First-principles data

WC predicts that Ti3Co2Cu3 intermetallic (P-62m) has a density of states within about 0.2 eV of the Fermi energy of 0.648 states/eV per atom.
r²SCAN+D3(BJ)-ATM gives Te substituting for Cl in Cs2CaCl2I2 (I4/mmm) (1 in 10) a M_tot per cell of 1 Bohr magnetons and a highest spin moment of any atom of 0.566 Bohr magnetons.
LDA gives Ba substituting for K in KCuS (P63/mmc) (1 in 8) a calculated largest Eg near the Fermi energy of 0.603 eV and a calculated energy of the lowest unoccupied state relative to the highest occupied state of 0.000 eV.
MACE-MPA-0 (machine-learned potential) gives the (11-20) surface of Fe2Co2Ni (R3m) (4.9 Å film) a surface energy σ of 2.29 J/m².
LDA gives the (001) surface of In2S2Se (C2/c) (thickness t = 8.9 Å) a valence band maximum below the vacuum level of 6.40 eV.
r²SCAN+SOC predicts that MoPt3Cu2 intermetallic (P4/mmm) has a density of states within about 0.2 eV of the Fermi energy of 0.601 states/eV per atom.
LDA gives the (110) surface of strontium magnesium germanide SrMgGe3 (Cmcm) (thickness t = 8.5 Å) an electron work function of 3.16 eV.
r²SCAN+SOC gives Cu_Zn in UNi4Zn intermetallic (F-43m) (substituted fraction x = 1/4) a density of states within about 0.4 eV of the Fermi energy of 1.173 states/eV per atom.
PBEsol predicts that a (100) slab of Y3Sc7 intermetallic (~8 Å slab cut parallel to {110} of the cubic parent structure, with Zr occupying the outermost Sc sites) has an electron work function of 3.16 eV.
PET-OMAD-S (machine-learned potential) predicts that CdAl4SbP3Se (Pm) has a ΔEf of -0.44 eV per atom.
r2SCAN gives Si_B in Al6BAs7 (R3m) (substituted fraction x = 1/4) a calculated largest Eg near the Fermi energy of 0.358 eV.
PBEsol predicts that the (10-10) surface of La3NiIn3Ge2 (P-62m) (6.5 Å film) has an electron work function of 3.11 eV.
r²SCAN+SOC predicts that vanadium replacing Ta (next to 5 Ta and 3 W) in Ta4W3 intermetallic (R-3m) (substituted fraction x = 1/16) has a density of states within about 0.4 eV of the Fermi energy of 0.836 states/eV per atom.
r²SCAN+rVV10 gives an atomically thin sheet of ScBiSb2Se6 (Cm) (1-layer slab) a me* of 0.22 mₑ.
BLYP gives the (11-20) surface of Ir3Ni intermetallic (P-6m2) (thickness t = 4.0 Å) an electron work function of 4.03 eV.
PBEsol predicts that Ce4TeSe3Cl4 (I4mm) has a net magnetic moment μ of 0.32 μ_B/atom.